Calculated properties

- In diffusion along the coincidence interface between Rh (111) and the O-terminated (0001) face of α-quartz SiO2, coincidence-site match of 13:4 surface cells, θ = 13.9°, SiO2 strain -1.5%, -1.5%: PBEsol (remark: the same calculation in r2SCAN missed its lab check; an idealized interface) energy of substitutional In relative to the lowest-energy In configuration there 0.24 eV, energy of the In–vacancy pair on the Rh lattice sites above the In ground-state configuration there 0.00 eV